BaRhAg2In4 in R-3m, (11-20)-oriented surface, t_film = 4.6 Å / r2SCAN / mean distance to the nearest neighbour: 2.846 Å / distance between the film's outermost nuclei: 2.706 Å / shortest distance between two atoms: 2.657 Å
Sc6IrCo5 in Cmmm, (010)-oriented surface, t_film = 13.1 Å / r2SCAN / mean distance to the nearest neighbour: 2.676 Å / distance between the film's outermost nuclei: 11.13 Å / shortest distance between two atoms: 2.630 Å